{"formula": "V2Nb2PbO11", "sg": "R-3m, #166", "xc": "DFT-HSE06", "ΔHf [eV/atom]": -2.50}
{"formula": "Ga8Cu3Pd2", "sg": "Cmmm, #65", "case": "(0 1 0)-oriented surface, 12.3 Å slab", "xc": "DFT-HSE06", "calculated band-gap energy [eV]": 0.00}
{"formula": "monoclinic Ga2S3", "sg": "Cc", "case": "Te substituting for S (site 2 of 3), 1 in 18", "xc": "DFT-r2SCAN", "substitution energy E_sub [eV]": 1.09}
{"formula": "ZnBeSe2", "sg": "Pmc2_1, #26", "case": "(0 1 0)-oriented surface, 19.8 Å slab", "xc": "MACE-MPA-0 (machine-learned potential)", "surface formation energy [J m⁻²]": 0.34}